Q: What does HSE06 hybrid DFT give for LaMgCuP2 (P3m1)?
A: The electronic permittivity is 10.9, the refractive index is 3.30, the birefringence is 0.050, the reflectance below the gap is 0.287 and the electronic polarisability is 18.9 Å³ per formula unit.

Q: What does HSE06 hybrid DFT give for Nb2 O13 Se4 (Pc, No. 7)?
A: The electronic permittivity is 3.92, the refractive index is 1.98, the birefringence is 0.113, the reflectance below the gap is 0.108 and the electronic polarisability is 32.5 Å³ per formula unit.

Q: What does r2SCAN and r2SCAN+rVV10 give for K1 Na1 Se1 (Pnma, No. 62)?
A: The electronic permittivity is 3.63, the ionic permittivity is 3.92, the refractive index is 1.91, the birefringence is 0.012, the reflectance below the gap is 0.097 and the electronic polarisability is 9.16 Å³ per formula unit.

Q: What does r2SCAN meta-GGA give for Ag6 Cl1 F3 Mo2 O7 (P3m1, No. 156)?
A: The electronic permittivity is 4.57, the ionic permittivity is 6.50, the refractive index is 2.14, the birefringence is 0.048, the reflectance below the gap is 0.131 and the electronic polarisability is 36.8 Å³ per formula unit.